Calculated properties

DFT (PBE) predicts that TiVO4 [I-4m2, #119] has a lattice constant a of 3.770 Å, a lattice parameter c of 9.563 Å, a calculated density of 3.978 g/cm³, an average nearest-neighbor distance of 1.928 Å, a shortest Ti nearest-neighbour distance of 1.935 Å and a distance from titanium to the furthest atom in its first coordination sphere of 2.023 Å.
DFT (PBE) gives Rb2SnBr3I3 [Fmm2, #42] an E_form of -1.2 eV/atom.
DFT (PBEsol) predicts that HfZrO4 [Cmmm] (at 8 GPa) has a static dielectric constant κ of 28. When Hf0.5Zr0.5O2 (alloy, mixed orthorhombic/tetragonal) is measured, the static permittivity is 36 (298 K, 10 nm ALD film, oxygen-rich (10 s ozone dose), 1 kHz, zero bias, small-signal capacitance).
SCAN predicts that ordered K0.5Na0.5LiSe [P4mm, #99] (remark: doubtful) has a directionally averaged hole effective mass (harmonic mean) of 0.797 mₑ.
DFT (r2SCAN) gives NiGe [P6_3/mmc, #194] a bulk modulus B of 154 GPa.
TPSS gives Mg2H2SiO5 [Imm2, #44] a directionally averaged hole effective mass (harmonic mean) of 6.512 mₑ.
DFT (PBE) predicts that ZnSe (+1% biaxial strain in the (111) plane) (remark: doubtful) has a static dielectric constant κ of 11. In experiments on unstrained ZnSe (F-43m), the static permittivity is 9.2 (300 K).
MACE-MPA-0+D3(BJ) (machine-learned potential) predicts that Sr2ZrPbO6 [P4/mmm] has an E_form of -2.6 eV/atom.